[rev-vdW-DF2] CH₃N(CH₃)CHCH adsorbed on the (100) facet of NiAl with Al as the terminating layer: smallest bond length between C of the adsorbate and Al of the surface = 2.01 Å, smallest bond length between N of the adsorbate and Al of the surface = 2.06 Å, intra-adsorbate C–C bond length = 1.53 Å, max. C-N bond length (adsorbate) = 1.55 Å
[DD-PBE0 on HSE06 geometries] anatase (titanium(IV) oxide), Ti-site vanadium, charge +2, spin 1/2, about C1 symmetry, nucleus: V with 6 O at 1.69 to 2.09 Å, part of the defect, 2.09 Å from the atom with the most spin (remark: transition-metal guests' couplings missed their lab check; a lower, rearranged state exists): A_iso(⁵¹V) = -14.5 MHz, b(⁵¹V) (A∥ = a + 2b) = 1.40 MHz
[HSE06 on r²SCAN geometries] AlN(0001), with NH2 on three in four of the top Al atoms and NH3 on the rest, then modified (NH2 replaced by F: 1.0 per nm²), recoil ejection of AlF from the surface, AlF launched as a whole along the outward normal, its Al having 3 bonds to surface N and lying 2.52 Å below the outermost atom, 1.00 nm² surface cell, T = 0 K (remark: not checked against measurements): frozen-geometry removal energy E_rem of neutral AlF = 9.79 eV
[binary-encounter-Bethe (BEB) theory on Hartree-Fock orbitals with an ωB97M-V threshold] gaseous InCl2(NH2), name: amidodichloroindium (remark: this method missed its lab check): peak total electron-impact ionisation cross-section = 12.1 Å²